{"compound": "non-crystalline GeSe", "system": "reaction Ge-Se + CH3OH → Ge-OCH3 + H-Se of one molecule with one Ge-Se bond, for cleavage of one 2.36 Å bond selected for a low transition-state energy, where the attacked Ge has 4 Se neighbors and the departing Se has 2 Ge neighbors, with an Ge–Se–Ge angle of 97°", "method": "r2SCAN+rVV10", "remark": "a learned potential made the glass; a higher saddle may lie on the way", "calculated gap of the cell at Γ (at the transition state) [eV]": 1.00}
{"compound": "non-crystalline Hf2Si2O5N2", "system": "reaction Hf-O + HCl → Hf-Cl + H-O of one molecule with one Hf-O bond, local environment of one bond selected as typical: 2.33 Å long, 5 O and 3 N on the attacked Hf, 1 Si and 2 Hf on the outgoing O, whose other bonds lie at 92° and 100° to it", "method": "PBE0-D3(BJ) on r2SCAN+rVV10 geometries", "remark": "a learned potential made the glass; the molecule falls apart with no barrier", "calculated gap of the cell at Γ (in the product) [eV]": 5.16}